According to r²SCAN, an extra Mg atom in amorphous Zn2SiO4 (charge +2, mean over cells) (remark: a learned potential made the glass) has a Bader charge of Mg at the start of migration of 1.77 e, a total magnetization at the starting point of the migration path of 0.0 μ_B, a nearest-neighbour distance of Mg in the initial state of migration of 2.00 Å and an E_strain(IS) of the amorphous host, migration of 3.64 eV.
According to harmonic transition-state theory on rev-vdW-DF2, CH3CH(CH3)OH* → CH3CH(CH3)O* + H* on EtCp-precovered Ir(111) (1.9 EtCp/nm²) (slab area 1.61 × 10⁻¹⁴ cm² per cell) (remark: this method missed its lab check on clean surfaces' barriers; any barrier to entering the layer is left out; may be too fast, as any rise to the separated fragments isn't counted) has a base-10 logarithm of the reaction probability per incident gas molecule at 300 °C, if not blocked by the layer of -1.7.